1. monoclinic NbO2(OCN) in Cm: rev-vdW-DF2 calculated energy gap 1.83 eV